TaNb3W5 (Imm2) by r2SCAN → average distance from Ta to its 14 nearest neighbors 2.988 Å
TaNb3Au2 (Imma) by r2SCAN → average distance from Ta to its 14 nearest neighbors 3.036 Å
TaTiNb5V5 (P2/m) by r2SCAN → average distance from Ta to its 14 nearest neighbors 2.958 Å, average distance from Ti to its 14 nearest neighbors 2.904 Å